Crystal; Space group; System; Theory; Computed lowest direct band-gap energy E_dir [eV]; observed
ordered W0.25Mo0.75S2; -; freestanding sheet, uniaxial strain of +4.5% parallel to the shortest primitive vector, no Poisson relaxation; DFT (PBEsol); 1.536; -
hexagonal aluminium arsenide; P6_3mc, no. 186; using the AlP cell parameters; DFT (PBE); 2.069; unstrained AlAs (zincblende, F-43m): smallest direct gap = 3.03 eV (300 K, excitonic gap, photoluminescence)
rhombohedral SrPbCl4; R-3m, no. 166; under uniaxial strain of +3% in the [11-20] direction; HSE06@PBE; 5.324; -
wurtzite CdSe; P63mc; +1% uniaxial strain along [0001]; DFT (PBE); 0.488; unstrained CdSe (P63mc): band gap = 1.74 eV (300 K)